Calculated properties

1. interstitial H near the interface of Al2O3 on As-terminated GaAs(001), 8.8 Å into the GaAs from interface 1, the upper As-terminated (001) face of GaAs against Al2O3, bonded to 1 As + 1 Ga at charge +1, bonded to 1 Ga at charge -1: DFT-HSE06 (remark: one site in one model; this method missed its lab check) transition level above valence band of GaAs (+1/-1) 0.79 eV, transition level below conduction band of GaAs (+1/-1) 0.46 eV, transition level above valence band of amorphous Al2O3 (+1/-1) 4.71 eV, transition level below conduction band of amorphous Al2O3 (+1/-1) 0.73 eV
2. H_i near the interface of Al<sub>0.25</sub>Ga<sub>0.75</sub>As grown pseudomorphically on GaAs(001), 2.8 Å into the Al0.25Ga0.75As from interface 1, bonded to 1 As + 1 Ga at charge +1, bonded to 1 Al at charge -1: TASK (remark: one site in one model; its depth differs with its charge; the same calculation in HSE06 missed its lab check) transition level above valence band of GaAs (+1/-1) 0.62 eV
3. single O vacancy near where HfO<sub>2</sub> meets the Ga-terminated (001) face of GaAs, 2.3 Å into the amorphous HfO2 from interface 2, the lower cation-terminated (001) face of GaAs against HfO2, at a site bonded to 3 Hf: DFT-r2SCAN (remark: one site in one model; one charge is only metastable; the defect moves or rebonds away from this site; not converged with the cell's size; a charge may be bound only by the small cell; a lower structure may be missing; the same calculation in HSE06 missed its lab check) transition level above valence band of GaAs (+2/+1) 3.13 eV
4. H_i near the interface of In<sub>0.5</sub>Ga<sub>0.5</sub>P grown pseudomorphically on GaAs(001), site 7.1 Å into the GaAs layer from interface 1, +1 charge state bonded to 1 As + 1 Ga, -1 charge state bonded to 1 Ga: HISS (remark: one site in one model; a metastable level in HSE06; the same calculation in HSE06 missed its lab check) transition level above valence band of GaAs (+1/0) 1.43 eV, transition level above valence band of GaAs (0/-1) 0.63 eV